{"compound": "Lu12Zr11PO41N(010)", "space_group": "Cm", "method": "r²SCAN", "remark": "perhaps lowered by a distortion", "surface energy γ [J/m²]": 1.31}
{"compound": "NaZn3GaS5", "space_group": "P2_13", "method": "r2SCAN+rVV10", "theoretical bandgap energy [eV]": 2.67}